Ca2MgIn3Zn4 (C222)
functional: HSE06
remark: doubtful
energy of mixing from CaMg2Zn2 and CaIn2Zn2 in the I4/mmm structure: -19.31 meV/atom